With DFT-HSE06, we obtain for PtGaAlIn₆O₈ (F4̄3m) an average volume per atom of 14.6 Å³ per atom.

Calculations on Cu₄Au₃AgPt₆ (P1) with DFT-r2SCAN yield an average volume per atom of 14.9 Å³ per atom.